formula & symmetry & case & functional & ⟨ε$_⊥$⟩ [%] \\
\hline
Al$_2$CuNiRu & I4mm, no. 107 & -1.2% uniaxial strain parallel to [110] & r2SCAN & 0.331 \\
Al$_6$P$_5$As & P$\bar{4}$m2, no. 115 & +1.6% uniaxial strain parallel to [001] & r2SCAN & -0.509 \\
CoIrNb & P6$_3$/mmc, no. 194 & +3.6% uniaxial strain parallel to [11$\bar{2}$0] & r2SCAN & -0.975 \\
wurtzite zinc monoxide & - & +2% uniaxial strain parallel to [11$\bar{2}$0] & r2SCAN & -0.758 \\
ordered In$_{0.5}$Ga$_{0.5}$N & P3m1, no. 156 & -2% uniaxial strain parallel to [0001] & r2SCAN & 0.548 \\
Cu$_4$FeS$_4$ & I$\bar{4}$2m, no. 121 & +2% uniaxial strain parallel to [001] & r2SCAN & -0.731 \\
In3AlPAs3 & R3m & +3% uniaxial strain along [1-100] & HSE06 & -0.751 \\
SnScSbTe$_4$ & R3m, no. 160 & -2% uniaxial strain parallel to [0001] & r2SCAN+rVV10 & 0.479 \\